Simulation summary

trigonal tungsten nitride W31N48 [P-31m]
functional: r²SCAN
shear modulus: 180 GPa
Young's modulus: 438 GPa

orthorhombic iron cobalt boride FeCoB2 [Pmc21]
functional: r²SCAN
shear modulus: 155 GPa
Young's modulus: 392 GPa

CaNd2Ga2O7 [Cc]
functional: r²SCAN
shear modulus: 74 GPa
Young's modulus: 192 GPa

tetragonal lithium cadmium tin phosphide Li2Cd3SnP4 [I-42m]
functional: r2SCAN+rVV10
shear modulus: 36 GPa
Young's modulus: 91 GPa